Formula	Space group	Method	Lowest optical phonon at the zone centre (negative if imaginary) [cm⁻¹]
orthorhombic Re5In	Cmmm, orthorhombic	SevenNet-l3i5 (machine-learned potential)	42.42
monoclinic Ca2Au2Cu3	C2/m, monoclinic	PET-MAD-S 1.6 (machine-learned potential)	56.91